First-principles data

r2SCAN run on Ta2CaKO6 in Fm-3m, lattice fixed to that of KBaTa2O6 finished: density of states within about 0.2 eV of the Fermi level = 0.173 states/eV per atom, shear modulus (Hill average) = 99.72 GPa, Young's modulus (Hill average) = 251.6 GPa, elastic constant C11 = 371.1 GPa, elastic constant C12 = 78.18 GPa, elastic constant C44 = 76.76 GPa
HSE06 run on BiSn3Cu4Ba2 in P-4m2, +2% biaxial (100) strain at constant perpendicular cell length (remark: doubtful) finished: density of states within about 0.2 eV of the Fermi level = 0.462 states/eV per atom
r2SCAN run on Cr2ScGe2 in I4/mmm, (001)-plane biaxial strain: -0.5% finished: density of states within about 0.2 eV of the Fermi level = 0.395 states/eV per atom, largest spin moment on one atom = 3.092 μB, energy relative to the unstrained cell = 0.456 meV/atom, mean in-plane stress, positive in tension = -0.888 GPa
HSE06 run on ZrTi2MoZn2 in Cmmm, +1.5% uniaxial strain along [001] finished: density of states within about 0.2 eV of the Fermi level = 0.713 states/eV per atom, energy relative to the unstrained cell = 1.310 meV/atom, uniaxial stress, positive in tension = 1.410 GPa
HSE06 run on Fe2Si in P-3m1, (0001)-plane biaxial strain: +0.5% finished: density of states within about 0.2 eV of the Fermi level = 0.344 states/eV per atom, spin polarisation near the Fermi level = -24.54 %, largest spin moment on one atom = 2.977 μB
r2SCAN run on PdBa2O2F2 in I4/mmm finished: density of states within about 0.2 eV of the Fermi level = 0.479 states/eV per atom
LDA (VWN) run on Fe2MnTi3 in P4/mmm (remark: doubtful) finished: density of states within about 0.2 eV of the Fermi level = 0.742 states/eV per atom, largest spin moment on one atom = 0.001 μB
LDA run on GaFeV2N in P4/mmm finished: density of states within about 0.2 eV of the Fermi level = 0.987 states/eV per atom, spin polarisation near the Fermi level = -2.89 %, largest spin moment on one atom = 1.433 μB
SCAN+rVV10 run on Hf4Se in Pm-3m finished: density of states within about 0.2 eV of the Fermi level = 0.636 states/eV per atom
r2SCAN run on PtBaGe3 in I4mm finished: density of states within about 0.2 eV of the Fermi level = 0.344 states/eV per atom
AM05 run on Pd3HfSi5 in Imm2 finished: density of states within about 0.2 eV of the Fermi level = 0.370 states/eV per atom
HSE06 run on PdCo2Pt5Ni2 in P2/m, +2% uniaxial strain along [100] finished: density of states within about 0.2 eV of the Fermi level = 0.293 states/eV per atom, spin polarisation near the Fermi level = -7.88 %, largest spin moment on one atom = 2.480 μB, energy relative to the unstrained cell = 3.806 meV/atom, uniaxial stress, positive in tension = 4.206 GPa
PBEsol run on AlCoSc2 in P4/mmm finished: density of states within about 0.2 eV of the Fermi level = 0.528 states/eV per atom, mean Fermi velocity = 3.720 10⁵ m/s, spin polarisation near the Fermi level = 15.26 %, shear modulus (Hill average) = 48.58 GPa, Young's modulus (Hill average) = 124.5 GPa, elastic constant C11 = 162.7 GPa
r2SCAN run on Ni3Ru3IrMo in P-4m2, lattice fixed to that of MoIrCo3Ni3 finished: density of states within about 0.2 eV of the Fermi level = 1.002 states/eV per atom
HLE17 run on SnIrF6 in R-3 finished: density of states within about 0.2 eV of the Fermi level = 0.566 states/eV per atom
mBEEF run on TaNi3 in Pm-3m finished: density of states within about 0.2 eV of the Fermi level = 1.922 states/eV per atom, mean Fermi velocity = 1.446 10⁵ m/s
LAK run on Al3Ir2RuSc3 in P-62m, lattice fixed to that of Sc3RuIr2Ga3 (remark: doubtful) finished: density of states within about 0.2 eV of the Fermi level = 0.723 states/eV per atom
WC run on NiCuMn2Se4 in P-42m finished: density of states within about 0.2 eV of the Fermi level = 0.486 states/eV per atom, spin polarisation near the Fermi level = 99.85 %, largest spin moment on one atom = 3.586 μB
vdW-DF-C09 run on Ir3Rh5 in P4/mmm finished: density of states within about 0.2 eV of the Fermi level = 1.105 states/eV per atom
PBEsol run on PdMoTiTa in P4mm, +3% shear, axes [100] and [001] finished: density of states within about 0.2 eV of the Fermi level = 0.779 states/eV per atom, mean Fermi velocity = 3.453 10⁵ m/s, energy relative to the unstrained cell = 2.711 meV/atom, shear stress = 1.835 GPa
PBEsol run on Cu3Ni5 in Cmmm finished: density of states within about 0.2 eV of the Fermi level = 1.238 states/eV per atom, spin polarisation near the Fermi level = -47.77 %, shear modulus (Hill average) = 82.68 GPa, Young's modulus (Hill average) = 218.8 GPa, largest spin moment on one atom = 0.441 μB, Poisson's ratio (Hill average) = 0.323
LDA run on Pd7CoSi2 in I4/mmm (remark: doubtful) finished: density of states within about 0.2 eV of the Fermi level = 0.844 states/eV per atom, spin polarisation near the Fermi level = -65.95 %
MS2 run on Ni4Pt in I4/m, (001)-plane biaxial strain: +1.6% finished: density of states within about 0.2 eV of the Fermi level = 1.044 states/eV per atom, spin polarisation near the Fermi level = -68.73 %, largest spin moment on one atom = 0.899 μB
r²SCAN+SOC run on Cr2GeN in P63/mmc finished: density of states within about 0.2 eV of the Fermi level = 0.495 states/eV per atom, largest spin moment on one atom = 2.683 μB, largest orbital moment on one atom, in size = 0.022 μB